Formula; Space group; Method; Remark; Heat of formation [eV atom⁻¹]
tetragonal LaFeCN; P4/nmm, #129; PET-OMat-S (machine-learned potential); -; -0.6
tetragonal HfAgGe₂; P4/nmm, #129; PET-MAD-S 1.6 (machine-learned potential); -; -0.3
orthorhombic La₄RuCu₂Au; Pmm2, #25; HSE06 hybrid DFT; -; -0.4
Sr2CaMgCu4P4; C2/m; DFT (PBEsol); doubtful: it relaxed to a cell whose proportions differ from the given one's by over 8%; -0.8
hexagonal K₆AsBi; P-6m2, #187; r2SCAN meta-GGA; -; -0.5
YAgSSe; R-3m; r²SCAN+D3(BJ); -; -1.5
tetragonal BeAg₂I₄; I-42m, #121; SCAN+rVV10; doubtful: it includes the strain energy of another functional's geometry; -0.6
monoclinic Zr₅Ni₂; C2/c, #15; HSE06 hybrid DFT; doubtful: it includes the strain energy of another functional's geometry; -0.2
tetragonal Cd₂OTe; I-42d, #122; r2SCAN meta-GGA; -; -0.8
U3Ga5; Cmmm; r2SCAN meta-GGA; -; -0.2
tetragonal La₂Co₃CuAs₄; P-4m2, #115; DFT (PBEsol); -; -0.8
Mg2Rh2Al; P4/mbm; DFT-LDA; doubtful: it includes the strain energy of another functional's geometry; -0.6